First-principles data

Within r2SCAN, a Ga atom (bonded to 4 O; 2.96 Å from the defect) at an O vacancy (charge +2; the missing O was bonded to 2 In and 2 Ga; nearest metals Ga at 2.0 Å, Ga at 2.3 Å, In at 2.5 Å, In at 2.5 Å and Ga at 3.0 Å) in InGaZnO4 quenched into the amorphous state at 3 K ps⁻¹ (remark: such values missed their lab check; a learned potential made the glass) is found to have a quadrupole interaction constant C_Q of the ⁷¹Ga nucleus of 15.6 MHz and a quadrupolar asymmetry of 0.10.